Calculated properties

InGaZnO4 (amorphous, low density, 5.24 g/cm³), O atom (bonded to 2 In and 2 Zn at 2.01 to 2.25 Å), defect-free, quenched sample 1 | r²SCAN (remark: such values missed their lab check; a learned potential made the glass) | NQCC C_Q for ¹⁷O: -3.23 MHz | EFG asymmetry parameter η: 0.69